DFT results

| Formula | Space group | Method | Remark | ΔEf [eV/atom] |
|---|---|---|---|---|
| O8 Pb2 Ti3 | C2/m | SevenNet-l3i5 (machine-learned potential) | - | -2.5 |
| Zr4In2BO | P-3m1 | HSE06 | doubtful: it includes the strain energy of another functional's geometry | -1.0 |
| Mg1 O4 Os1 | P2/c | r2SCAN+rVV10 | - | -1.7 |
| SbSeBr | P21/m | vdW-DF3-opt2 | - | -0.5 |
| Sr3CaS3O | P4/mmm | r²SCAN | - | -2.4 |
| YCu4Ga2 | I4/mmm | TM | doubtful: it includes the strain energy of another functional's geometry | -0.3 |
| Hg4 Se1 Te5 Zn2 | Cm | r²SCAN | - | -0.3 |
| Cu5 Y1 | F-43m | r²SCAN | - | -0.2 |